DFT results

LAK on r²SCAN geometries gives an O atom (bonded to 1 In, 1 Ga and 2 Zn; 2.72 Å from the defect) at interstitial H (charge -1; as H on metal; nearest metals In at 1.9 Å, In at 2.0 Å, Ga at 2.7 Å, Ga at 2.8 Å and Zn at 3.0 Å) in a-InGaZnO4 obtained at a quenching rate of 3 K ps⁻¹ (remark: such values missed their lab check; a learned potential made the glass; usually not the lowest form at this charge) a ¹⁷O quadrupole coupling constant (C_Q) of -3.39 MHz.
DFT-r2SCAN predicts that an O atom (bonded to 3 In and 1 Ga; 3.01 Å from the defect) at an O vacancy holding two H (charge +2; as one H on metal and a hydroxyl; the missing O was bonded to 3 In and 1 Ga; nearest metals In at 2.1 Å, Ga at 2.1 Å, In at 2.4 Å, In at 2.6 Å and In at 3.3 Å) in amorphous In-Ga oxide (In:Ga = 2:1) (remark: such values missed their lab check; a learned potential made the glass) has a ¹⁷O quadrupole coupling constant (C_Q) of 2.45 MHz and a quadrupole asymmetry parameter η of 0.44.
HSE06 on r²SCAN geometries predicts that an O atom (bonded to 1 In, 1 Ga and 1 Zn; 1.82 Å from the defect) at an O vacancy holding two H (charge +2; as one H on metal and a hydroxyl; the missing O was bonded to 1 In, 1 Ga and 2 Zn; nearest metals Zn at 1.8 Å, Zn at 2.0 Å, Ga at 2.2 Å, In at 2.9 Å and Zn at 3.3 Å) in amorphous mixed oxide of indium, gallium and zinc in the atomic proportions 2:1:2 (remark: such values missed their lab check; a learned potential made the glass) has a ¹⁷O quadrupole coupling constant (C_Q) of 3.83 MHz.
DFT-r2SCAN predicts that an O atom (bonded to 4 In; 3.13 Å from the defect) at an O vacancy holding one H (charge +1; as H on metal; the missing O was bonded to 4 In; nearest metals In at 2.2 Å, In at 2.2 Å, In at 2.3 Å, In at 2.3 Å and In at 3.4 Å) in amorphous mixed oxide of indium, gallium and zinc in the atomic proportions 10:1:1 (remark: such values missed their lab check; a learned potential made the glass) has a ¹⁷O quadrupole coupling constant (C_Q) of -1.85 MHz and a quadrupole asymmetry parameter η of 0.23.